amorphous SiO2 with 4.1 OH per nm², reaction O-[C3H9Si]* + Ru(acac)2(CO)2 → O-Ru(acac)(CO)2* + [C3H9Si]acac (Ru(acac)2(CO)2 = bis(acetylacetonato)dicarbonylruthenium) at a full inhibitor layer of (dimethylamino)trimethylsilane (bound by SiMe3(NMe2) + H* → SiC3H9* + C2H7N; 2.8 per nm²), 1.45 nm² cell, gas at 10 Pa by transition-state theory on optB88-vdW//r2SCAN+rVV10 (remark: not checked against measurements; from a constrained structure, not a true saddle; one patch of a glass that a learned potential made; the slab has a lower form; with estimated vibrations) => common logarithm of the forward reaction rate coefficient (per second, from the adsorbed state) at 250 °C -27.0